| crystal | symmetry | system | functional | remark | result |
|---|---|---|---|---|---|
| Al3CrZr24N32 | I4/mmm | - | r2SCAN | the magnetic order is undecided | largest atomic moment 2.37 μB; magnetisation 0.05 T; size of the spin polarisation at Fermi level 0.00 % |
| tetragonal SbSn₄ | I4₁/a | (123) slab | r2SCAN | - | work function 4.25 eV |
| rhombohedral Ge₂Po₃ | R3̄m | - | r2SCAN | - | magnetic moment 0.00 μB per atom |
| ZnGeN2 | I-42d | start: r²SCAN | G0W0 from r²SCAN | - | excess of the least direct gap over the band gap by G0W0 from r2SCAN 0.00 eV |
| monoclinic LuNbO₃ | P2₁ | - | r²SCAN+rVV10 | - | volume 12.2 Å³ per atom |
| monoclinic B₅GeSi | Cm | - | the Wannier-Mott model (on r²SCAN's masses and permittivity) | by the Wannier-Mott model | theoretical binding energy of the exciton that the optical gap counts 0.06 eV |
| rhombohedral BiScSe₃ | R3m | - | vdW-DF-cx | - | density 6.31 g/cm³; energy above competing phases 41 meV/atom |
| monoclinic HfO₁₁SrV₂W | Cc | - | r2SCAN | - | formation energy -2.89 eV per atom |